DFT results

compound & system & theory & remark & result \\
\hline
clean Cu(111) & reaction WCl5 → WCl4* + Cl* (dissociative adsorption), periodic surface cell, 0.88 nm² & rev-vdW-DF2//r2SCAN+rVV10 & r2SCAN+rVV10 missed its lab check on barriers & transition-state energy relative to the adsorbed state 0.24 eV; ΔE‡ measured from the infinitely separated reactants -1.67 eV; activation energy of the reverse reaction 0.35 eV \\
low-density a-InGaZnO4 model with ρ = 5.24 g·cm⁻³ & Zn atom (bonded to 4 O at 1.92 to 2.01 Å), defect-free quenched configuration #1 & LAK on r2SCAN geometries & such values missed their lab check; a learned potential made the glass; the sign means little, as η is near 1 & ⁶⁷Zn C_Q 20.8 MHz \\
reaction Ru(Me-amd)2(CO)2* → Ru(Me-amd)2(CO)* + CO* on Ru(0001) precovered with 12.6 Si per nm² & 1.59 nm² cell, Me-amd: N,N'-dimethylacetamidinate & harmonic transition-state theory on rev-vdW-DF2 & this method missed its lab check on clean surfaces' barriers; the layer has a lower arrangement that the search missed; the surface itself rearranges; the layer rearranges into a lower form than its reference; the search may have missed a lower arrangement of the layer; DFT didn't follow the whole path; may be too fast, as any rise to the separated fragments isn't counted & log10 of the reactive sticking coefficient at 300 °C -6.1 \\
gaseous MoCl(CO)2⁺ & triplet, cation of: dicarbonylchloromolybdenum & ωB97X-D3(BJ) & a ground state's spin is unsure & vibrational zero-point energy 0.477 eV; harmonic frequency of the softest vibrational mode 86 cm-1; highest normal-mode frequency (harmonic) 2244 cm-1 \\